Calculated properties

crystal; space group; case; theory; result
rhombohedral LuBiO2; R-3m, No. 166; under uniaxial strain of +0.75% in the [0001] direction; rMS-RPBEl; DOS within ~0.2 eV of EF 0.125 states/eV per atom
monoclinic Ni4Au2CuAgPb8; C2/m, No. 12; at 3 GPa; r2SCAN; "lattice parameter along the a axis 10.57 Å; unit cell dimension b 8.496 Å; lattice constant c 9.010 Å; density 12.44 g/cm^3; average nearest-neighbor distance ⟨dNN⟩ 2.643 Å; smallest first-neighbour distance of lead 2.620 Å"
tetragonal LaPtIn4Ga2; P4/mmm, No. 123; (001) in-plane biaxial strain of -1.5%; r²SCAN-L; DOS within ~0.2 eV of EF 0.277 states/eV per atom
Zr3Au2In; P4/mmm; +2% uniaxial strain along [001], other dimensions held; r²SCAN-L; "DOS within ~0.2 eV of EF 0.934 states/eV per atom; axial stress under uniaxial loading (tensile positive) 3.111 GPa"
PdNiSn2; P21/m; at 6 GPa; r2SCAN; average volume per atom 17.3 A^3/atom
C14 TiCr2; -; (0001) in-plane biaxial strain of -3%; r2SCAN; lattice strain perpendicular to the (0001) planes 3.456 %
In3GaAs2Sb2; Amm2; -; N12; formation energy per atom -0.10 eV per atom
Cs3RbLi2BiAs; P3m1; -; r2SCAN; formation energy per atom -0.48 eV per atom